Calculated properties

We ran PBEsol on HSE06 geometries on the mean line of the regular Si atoms inside the amorphous SiO2 in a stack of SiO2 on the polar faces of 4H-SiC (model 2) (remark: one small model of the interface; the frozen core made Si's shifts 12% too large in test molecules) and found that its SD of the initial-state Si 2p CLS over atomic sites is 0.21 eV.

When the mean line of the regular Si atoms inside the Si in a stack of La-doped HfO2/SiO2 on Si(001) is calculated with PBEsol on HSE06 geometries (remark: one small model of the interface; the frozen core made Si's shifts 12% too large in test molecules), the SD of the initial-state Si 2p CLS over atomic sites is 0.07 eV.